First-principles data

1. Cr₆N₂PdPt (Fm3̄m, no. 225): MACE-MPA-0 (machine-learned potential) shear modulus (VRH average) 85.04 GPa, Young's modulus E in the Hill approximation 214.8 GPa, highest Γ-point phonon frequency of the simulation cell 496.0 cm⁻¹, polycrystalline Poisson's ratio ν (Hill average) 0.263, polycrystalline P-wave velocity 5.282 km/s, speed of sound (shear waves, polycrystal) 2.997 km/s
2. BaO₆SrTa₂ (P4/mmm, no. 123), +1.2% shear strain between [001] and [110]: DFT-r2SCAN intrinsic resistivity at 300 K 10 uOhm cm